Computed values

formula, symmetry, method, remark, energy relative to the composition-weighted average of MgCdS2 and MgCdTe2 in their P3m1 forms [meV per atom]
CdMgSTe, "Cm, no. 8", DFT (LDA), doubtful: it includes the strain energy of another functional's geometry, 28.36